When an O_i (q = 0) center in strontium aluminum niobate (No. 87) (40-atom cell, from the pure elements) is calculated with GGA-PBEsol, the formation energy is 1.66 eV.
When a neutral O vacancy in BaCuO2 (P4/mmm) (32-atom cell, from the pure elements) is calculated with HSE (remark: doubtful: it includes the strain energy of another functional's geometry), the formation energy is 1.36 eV.
When a Te_i (q = 0) center in La8PtAs3Te4 (No. 166) (32-atom cell, from the pure elements) is calculated with r²SCAN, the formation energy is -1.35 eV.
We ran PET-OMat-S (machine-learned potential) on a Mg_Au (q = 0) center in MgSc2Au (No. 123) (32-atom cell, from the pure elements) and found that its formation energy is 1.71 eV.
We ran HSE06+D3(BJ) on a V_Hf (q = 0) center (site 1 of 2) in Hf4TiS10 (No. 164) (45-atom cell, from the pure elements) (remark: doubtful: it includes the strain energy of another functional's geometry) and found that its formation energy is 8.02 eV.
When a neutral Sb-on-Al antisite in Ga3AlP3Sb (Amm2) (32-atom cell, from the pure elements) is calculated with GGA-PBEsol, the formation energy is 2.53 eV.
We ran r²SCAN on a Fe_Co (q = 0) center in Ti2FeCoSb2 (No. 122) (24-atom cell, from the pure elements) (remark: doubtful) and found that its formation energy is 0.92 eV.
We ran PET-OMAD-S (machine-learned potential) on a V_Au (q = 0) center (next to 7 Au, 3 In and 2 Pd) in PdAu4In (No. 12) (36-atom cell, from the pure elements) and found that its formation energy is 0.58 eV.